Computed values

gaseous WF2Cl⁺, triplet, cation of: chlorodifluorotungsten by ωB97M-V//ωB97X-D3(BJ) (remark: the singlet is spin-contaminated, so the true gap may differ much; a ground state's spin is unsure) => E_el(S = 0) − E_el(S = 1) 0.03 eV
Cu2O(100) with 5.6 bridging OH per nm² (a model of copper's native oxide), reaction Ru(chd)(CO)3 → Ru(chd)(CO)2* + CO (Ru(chd)(CO)3 = tricarbonyl(1,3-cyclohexadiene)ruthenium), 1.43 nm² cell, gas at 10 Pa by transition-state theory on r²SCAN+rVV10 (remark: not checked against measurements) => activation energy from the local Arrhenius slope for gaseous product desorption at 250 °C 0.79 eV, base-10 logarithm of the Arrhenius A factor for release of the gaseous product from the surface, in s⁻¹, at 250 °C 16.3, log10 of the desorption rate constant of the gaseous product in s⁻¹ at 250 °C 8.7
(0001) face of alpha-quartz SiO2 bearing 9.7 geminal silanols per square nanometer, etch step (*O)2SiF2 + CH3F(g) → (*O)SiF3 + *OCH3 (CH3F breaking the Si-O back bond), computational cell spanning 1.44 nm² in the surface plane by HSE06-D3(BJ)//r²SCAN+rVV10 (remark: r2SCAN+rVV10 missed its lab check on barriers) => E_a (from the adsorbed state) 3.52 eV, transition-state energy minus the sum of the isolated reactant energies 3.12 eV, E_a,rev (from an intermediate) 1.54 eV
fluorinated α-Al2O3(0001) with 15.3×10¹⁴ F/cm², reaction Al* + 3 F* + HCl(g) → Al vacancy + AlF2Cl(g) + HF(g) at a top Al atom (originally bonded to 3 O and 3 F), simulation cell with a 1.37 nm² cross-section parallel to the surface by ωB97M-V//r²SCAN+rVV10 (remark: r2SCAN+rVV10 missed its lab check on which materials etch) => ΔE_rxn per atom removed (overall reaction) 4.88 eV
monoclinic HfO2 (P21/c), vacancy of O next to a vacancy of O, charge -2, on the O site with 4 Hf at 2.14 to 2.25 Å, atom: O with 3 Hf at 2.00 to 2.33 Å, 4.0 Å from the defect by r²SCAN ΔSCF (remark: such values missed their lab check; the ground state's spin is unsure) => O 1s XPS chemical shift vs. the equivalent site in the defect-free crystal -0.69 eV, O 1s binding energy minus its site-averaged value in the defect-free lattice -0.94 eV, O 1s initial-state CLS vs. the equivalent site in defect-free bulk -0.58 eV, final-state contribution to the O 1s core-level shift relative to the same site in the perfect crystal -0.11 eV
c-[C(CC)CCHCHCHCH]* + O* → c-[C(CC)CCCHCHCH]* + OH* on Ru(10-15) by harmonic transition-state theory on rev-vdW-DF2 (remark: this method missed its lab check on barriers) => log10 k_fwd (s⁻¹ per site, unit coverages) at 200 °C -4.2, log10 k_fwd (s⁻¹ per site, unit coverages) at 300 °C -1.1, log10 k_fwd (s⁻¹ per site, unit coverages) at 400 °C 1.0, common logarithm of the rate constant of the back reaction in s⁻¹ per site, at 300 °C and unit coverages 1.8
amorphous hydrogenated silicon carbonitride (a-SiCN:H) containing 21 at.% hydrogen (Si46N32C26H28 model), one H2 molecule, most favorable site in one cell, center to nearest glass atom 2.15 Å before insertion, shortest contact after insertion 2.15 Å for H–H, no thermal motion by r²SCAN+rVV10 (remark: the glass is a bond-switching model; for the intact gas, which may also react with the glass) => highest harmonic frequency of the guest (host atoms fixed) 4300 cm^-1, 2nd highest harmonic frequency from the guest-only partial Hessian 410 cm^-1, 3rd largest harmonic wavenumber of the guest species with the host immobilized 370 cm^-1, 4th highest guest harmonic frequency in the frozen-host approximation 330 cm^-1, 5th highest guest harmonic frequency in the frozen-host approximation 270 cm^-1, 6th highest guest harmonic frequency in the frozen-host approximation 180 cm^-1
homogeneous gas-phase silylation step NbF5 + SiH4 → Nb(SiH3)F4 + HF by PW6B95-D3(BJ)//ωB97X-D3(BJ) (remark: not checked against measurements) => activation enthalpy at 298 K relative to the separated reactants on the singlet surface 164.6 kJ/mol
Mo(110), with half a layer of O in threefold hollows (2×1), O atom (bonded to H and C, and to 2 Mo of the surface) of intact adsorbed MeOH, coverage 0.89 per nm² by PBEsol ΔSCF on r²SCAN+rVV10 geometries (remark: not checked against measurements) => core-level O 1s binding-energy shift (relative to O bonded to H and C in gaseous MeOH, after adding the adsorbate-free surface's work function) -0.11 eV
Ga0.75Sc0.25N in the NaCl (B1) structure containing 8.33% yttrium on the metal sites, cell and ions relaxed to zero stress, single Ga32Sc12Y4N48 SQS cell by HSE06 on r²SCAN+rVV10 geometries (remark: this method missed its lab check) => calculated bandgap (counting any defect levels) 2.52 eV
reaction Co(acac)3(g) + AlI3(g) + 15/2 H2(g) → CoAl(s) + 6 CO(g) + 3/2 I2(g) + 9 CH4(g), acac: acetylacetonate by r²SCAN+rVV10//rev-vdW-DF2 (remark: this method missed its lab check, putting depositions too far uphill) => electronic energy of reaction 2.65 eV, Gibbs free energy of reaction at 200 °C and 1 bar partial pressure of each gas -2.68 eV, Gibbs free energy of reaction at 300 °C and 1 bar partial pressure of each gas -3.85 eV, Gibbs free energy of reaction at 400 °C and 1 bar partial pressure of each gas -4.99 eV
CH3CNHCH3 on Ni-terminated δ-Ni2Si(100), axes b < a < c by r²SCAN+rVV10//rev-vdW-DF2 (remark: the same calculation in rev-vdW-DF2 missed its lab check) => E_form (ref. CH4(g), NH3(g), H2(g)) 2.45 eV
gaseous NiFCl, name: chlorofluoronickel by ωB97M-V without VV10//ωB97X-D3(BJ) => magnitude of the dipole moment 0.60 D
In-Ga-Zn oxide (amorphous, 1:4:1 metal atomic ratio), O atom (bonded to 3 Ga; 3.25 Å from the defect) at an O vacancy holding one H (charge -1; as H on metal; the missing O was bonded to 1 In and 2 Ga; nearest metals Ga at 1.5 Å, In at 1.6 Å, Ga at 2.3 Å, Ga at 3.3 Å and Zn at 3.6 Å) by r²SCAN (remark: not checked against measurements; a learned potential made the glass; metals trap two of the electrons, and in HSE06 such forms are almost never as stable as charge +1; without the cell's charged background, about 0.2 eV higher per unit of positive charge; with the core hole its sign may differ) => O 1s binding energy shift without final-state effects, relative to the O average in the defect-free film -0.28 eV, change in the atom's initial-state O 1s binding energy on introducing the defect 0.03 eV
Si DB (back-bond neighbors: 1 Ge, 1 O, 1 Si) near the SiO2/strained Si0.5Ge0.5(001) interface (in-plane lattice constant of Si), 0.7 Å into the Si0.5Ge0.5 from interface 2, total charge 0, reaction: Si• + H2 → Si-H + H by LC-ωPBE + transition-state theory with a kT/h prefactor (remark: one path at one site in one model; the released atom ends up bonded, not free; the same calculation in HSE06 missed its lab check) => log10 of the ZPE-corrected forward rate constant in s⁻¹ at 125 °C 4.9, log10 of the ZPE-corrected forward rate constant in s⁻¹ at 400 °C 8.4
Si(100)-(2×1), with one NH2 and one H on each dimer, and every NH2 on the same side of the row, band of the antisymmetric N-H stretch of weakly hydrogen-bonded NH2 bonded to Si (one mode per cell) at the reacting site after the step N-H* + MoO2Cl2 → N-MoO2Cl* + HCl, 1.2 nm² cell by r²SCAN+rVV10 (remark: not checked against measurements; this method's intensities are noisy on Si and Ge, and weak ones by twofold or more; the product may have lower forms) => surface-normal component of the infrared intensity per cell 0.6 km/mol
pseudomorphic Ti/Ag(100) by GGA-PBEsol (remark: the same calculation in r2SCAN+rVV10 missed its lab check on wetting) => formation energy per atom of monolayer 1 relative to the unstrained bulk metal (negative = wetting) 0.81 eV, energy change per atom on transferring metal from its unstrained bulk to monolayer 2 -0.64 eV, energy change per atom on transferring metal from its unstrained bulk to monolayer 3 0.16 eV, areal energy cost of depositing the first monolayer from the bulk metal (negative if favorable) 1.57 J m-2, binding energy per atom of the first monolayer relative to free atoms (positive = bound) 5.02 eV, overlayer-to-subsurface energy difference per atom, E_sub − E_surf, for the first ML capped by one substrate layer -0.71 eV
InGaZnO4 (P2/m), interstitial N, Ga and Zn ordered in rows, charge +1, spin 1, about Cs symmetry, nucleus: N with 1 O at 1.24 Å and 2 In at 2.26 Å, part of the defect and with the most spin by HSE (remark: this charge is never the stable one) => isotropic part of the nitrogen-14 hyperfine tensor 21.0 MHz, ¹⁴N anisotropic hyperfine constant b (A∥ = a + 2b) -17.3 MHz, ¹⁴N nuclear quadrupole coupling constant 1.55 MHz, quadrupolar asymmetry parameter η_Q 0.14, site spin magnetisation (Voronoi-cell integration) 1.195 electrons, PAW-sphere s spin population of the atom 0.029 electrons
bixbyite In2O3, Fe interstitial, dopant-favourable growth limit, μ_Fe − μ_Fe(elemental) = 0 eV by r²SCAN with HSE06 band edges (remark: a lower state may be missing; not checked against measurements) => E_form at the VBM (q = +2) -2.95 eV
amorphous In-Ga-Zn oxide (In:Ga:Zn = 4:2:3), O atom (bonded to 3 In and 1 Zn; 3.88 Å from the defect) at interstitial H (charge -1; as a hydroxyl; nearest metals In at 2.4 Å, In at 2.5 Å, Ga at 2.9 Å, Ga at 2.9 Å and In at 3.1 Å) by r²SCAN (remark: such values missed their lab check; a learned potential made the glass; it may ionize in a larger cell; metals trap two of the electrons, and in HSE06 such forms are almost never as stable as charge +1; includes a lasting rearrangement of the glass) => ¹⁷O quadrupole coupling constant (C_Q) -2.33 MHz, η_Q 0.59
monoclinic ZrO2 (P21/c), In substitutional on Zr, charge -1, atom: O with 3 Zr at 2.12 to 2.22 Å and 1 In at 2.40 Å, 2.4 Å from the defect by HSE06 ΔSCF on r²SCAN geometries (remark: such values missed their lab check) => O 1s XPS chemical shift vs. the equivalent site in the defect-free crystal -0.53 eV, O 1s binding energy minus its site-averaged value in the defect-free lattice -0.28 eV
clean (100)-oriented TiN surface, reaction Ru(EtCp)2 → C14H17Ru* + H* (by C-H scission, on the surface's metal atoms; Ru(EtCp)2 = bis(ethylcyclopentadienyl)ruthenium) at a full inhibitor layer of benzotriazole (bound by benzotriazole → C6H4N3* + ½ H2; 5.0 per nm²), less one molecule per cell,, A = 1.78 nm², P = 10 Pa by transition-state theory on optB88-vdW//r²SCAN+rVV10 (remark: not checked against measurements; from a constrained structure, not a true saddle; with estimated vibrations) => Arrhenius activation energy E_a with the adsorbed state as initial state, T = 250 °C 3.49 eV, log10 of the forward rate constant from the adsorbed state (s⁻¹) at 250 °C -20.1, log10 of the reaction probability at 250 °C -31.5
gas-phase reaction InF3(thf) → InF3 + THF, thf: tetrahydrofuran by ωB97M-V//PBE0-D3(BJ) (remark: this method missed its lab check) => bond dissociation enthalpy, ΔH_298 126.8 kJ/mol, ΔG (298 K, 1 bar) 82 kJ/mol, ΔG (500 K, 1 bar) 51 kJ/mol, ΔG (700 K, 1 bar) 20 kJ/mol
Ga2O3 with an amorphous structure, O atom (bonded to 3 Ga; 2.64 Å from the defect) at an O vacancy holding one H (charge -1; as H on metal; the missing O was bonded to 3 Ga; nearest metals Ga at 1.7 Å, Ga at 1.8 Å, Ga at 2.5 Å, Ga at 3.0 Å and Ga at 3.7 Å) by HSE06 on r²SCAN geometries (remark: such values missed their lab check; a learned potential made the glass; metals trap two of the electrons, and in HSE06 such forms are almost never as stable as charge +1) => ¹⁷O quadrupole coupling constant (C_Q) 7.00 MHz
Mg and Ti co-doped wurtzite AlN (16.7% and 16.7% of cation sites, respectively), (0001) thin film under +2% biaxial strain, one quasirandom Al32Mg8Ti8N48 supercell, monodomain state by r²SCAN+rVV10 (remark: not checked against measurements) => piezoelectric coefficient e33 2.63 C/m2, piezoelectric coefficient e31 -0.51 C/m2, piezoelectric coefficient e15 -0.10 C/m2, effective piezoelectric stress coefficient e31,f of a clamped film -2.13 C/m2
Cu–Sr pair (neutral atoms, isolated), lowest-energy electronic solution found by scalar-relativistic r²SCAN => energy of the highest occupied orbital at an internuclear distance of 0.6 Å -3.44 eV, energy of the highest occupied orbital at an internuclear distance of 0.7 Å -2.73 eV, energy of the highest occupied orbital at an internuclear distance of 0.8 Å -2.59 eV, energy of the highest occupied orbital at an internuclear distance of 0.9 Å -2.59 eV, energy of the highest occupied orbital at an internuclear distance of 1 Å -2.63 eV, energy of the highest occupied orbital at an internuclear distance of 1.1 Å -2.66 eV
Y-doped polar orthorhombic (Pca2_1) ZrO2 with Y on 6.25% of cation sites, compensating vacancies on 1.56% and uncompensated vacancies on 1.56% of the O sites, cell and ions relaxed to zero stress, single Zr30Y2O62 SQS cell by HSE (remark: not checked against measurements) => calculated bandgap (counting any defect levels) 2.18 eV
amorphous In-Zn-O with In:Zn = 1:2, O vacancy holding two H (charge +1; as two H on metals; the missing O was bonded to 1 In and 3 Zn; nearest metals Zn at 1.7 Å, In at 1.9 Å, Zn at 2.2 Å, Zn at 2.7 Å and In at 3.2 Å) by HSE (remark: not checked against measurements; a learned potential made the glass) => relative energy E_rel (zero at the mean of the two neighboring charge states, positive for a never-stable form) 2.09 eV
Ge–Lu pair (neutral atoms, isolated), lowest electronic state found, relative to the separated-atom limit by scalar-relativistic PBE0 (remark: not checked against measurements) => interatomic potential energy U(r) at r = 0.8 Å 456.3 eV, interatomic potential energy U(r) at r = 0.9 Å 277.3 eV, interatomic potential energy U(r) at r = 1 Å 173.9 eV, interatomic potential energy U(r) at r = 1.1 Å 110.5 eV, interatomic potential energy U(r) at r = 1.2 Å 70.49 eV, interatomic potential energy U(r) at r = 1.3 Å 45.19 eV
zincblende ZnO with 25% Mg cation substitution, cell and ions relaxed to zero stress, single Zn36Mg12O48 SQS cell by LDA (remark: not checked against measurements) => relative energy with respect to the wurtzite phase 19.2 meV per formula unit
O2* cracking to 2 atomic O* on a RhAl(110) slab with an Al/Rh mixed termination by RPBE//rev-vdW-DF2 (remark: not checked against measurements) => ΔE_rxn (species adsorbed separately) -4.28 eV
the gas-phase dissociation CH3CF2 → CF2 + CH3, parent molecule: 1,1-difluoroethyl radical by B2GP-PLYP-D3(BJ)//ωB97X-D3(BJ) (remark: not checked against measurements) => bond dissociation energy at 0 K 2.60 eV